[rev-vdW-DF2] CH3NCH2 on Al-terminated NiAl(100): minimum adsorbate–surface C–Al distance = 2.07 Å, minimum adsorbate–surface N–Al distance = 1.97 Å, r_max(C–H), adsorbate-internal bonds = 1.11 Å, r_max(C–N), adsorbate-internal bonds = 1.51 Å